Formula	System	Theory	Remark	Result
a-InZnO (In:Zn = 1:2)	Zn atom (bonded to 5 O at 1.99 to 2.21 Å), defect-free, quenched sample 7	LAK on r²SCAN geometries	such values missed their lab check; a learned potential made the glass	⁶⁷Zn quadrupole coupling constant (C_Q) 12.0 MHz
a-InZnO (In:Zn = 1:5)	Zn atom (bonded to 4 O at 1.93 to 2.11 Å), defect-free, quenched sample 5	LAK on r²SCAN geometries	such values missed their lab check; a learned potential made the glass	⁶⁷Zn quadrupole coupling constant (C_Q) 21.9 MHz
amorphous 2:1:3 indium-gallium-zinc oxide	Zn atom (bonded to 4 O; 2.47 Å from the defect) at interstitial H (charge -1; as a hydroxyl; nearest metals Zn at 2.5 Å, In at 2.7 Å, Zn at 2.7 Å, Zn at 2.8 Å and In at 3.1 Å)	LAK on r²SCAN geometries	such values missed their lab check; a learned potential made the glass; metals trap two of the electrons, and in HSE06 such forms are almost never as stable as charge +1; includes a lasting rearrangement of the glass	⁶⁷Zn quadrupole coupling constant (C_Q) -30.8 MHz
a-GaZnO (Ga:Zn = 1:1)	Zn atom (bonded to 4 O; 3.96 Å from the defect) at an O vacancy holding one H (charge +1; as H on metal; the missing O was bonded to 1 Ga and 3 Zn; nearest metals Zn at 2.0 Å, Zn at 2.0 Å, Ga at 2.1 Å, Zn at 2.1 Å and Ga at 3.2 Å)	DFT (r2SCAN)	such values missed their lab check; a learned potential made the glass	⁶⁷Zn quadrupole coupling constant (C_Q) -16.9 MHz; asymmetry parameter of the nuclear quadrupole interaction 0.60
a-InZnO (In:Zn = 2:1)	Zn atom (bonded to 4 O; 3.57 Å from the defect) at interstitial H (charge -1; as a hydroxyl; nearest metals Zn at 2.4 Å, Zn at 2.5 Å, Zn at 2.5 Å, Zn at 2.6 Å and In at 3.0 Å)	DFT (r2SCAN)	such values missed their lab check; a learned potential made the glass; it may ionize in a larger cell; metals trap two of the electrons, and in HSE06 such forms are almost never as stable as charge +1	⁶⁷Zn quadrupole coupling constant (C_Q) 22.4 MHz; asymmetry parameter of the nuclear quadrupole interaction 0.56
amorphous Ga-Zn oxide (Ga:Zn = 2:1)	Zn atom (bonded to 4 O; to 3 O without the defect; 3.80 Å from the defect) at interstitial H (charge -1; as a hydroxyl; nearest metals Ga at 2.4 Å, Ga at 2.4 Å, Ga at 2.7 Å, Zn at 2.8 Å and Ga at 3.1 Å)	DFT (r2SCAN)	such values missed their lab check; a learned potential made the glass; metals trap two of the electrons; includes a lasting rearrangement of the glass	⁶⁷Zn quadrupole coupling constant (C_Q) 19.7 MHz; asymmetry parameter of the nuclear quadrupole interaction 0.35
a-InZnO (In:Zn = 1:3)	Zn atom (bonded to 4 O; 2.44 Å from the defect) at interstitial H (charge +1; as a hydroxyl; nearest metals Zn at 2.4 Å, Zn at 2.4 Å, Zn at 2.6 Å, In at 2.6 Å and In at 2.9 Å)	HSE06 on r²SCAN geometries	such values missed their lab check; a learned potential made the glass	⁶⁷Zn quadrupole coupling constant (C_Q) 20.0 MHz
amorphous In-Ga-Zn oxide (In:Ga:Zn = 2:1:2)	Zn atom (bonded to 5 O at 1.96 to 2.17 Å), defect-free, quenched sample 7	r²SCAN with semicore states	such values missed their lab check; a learned potential made the glass	⁶⁷Zn quadrupole coupling constant (C_Q) -9.5 MHz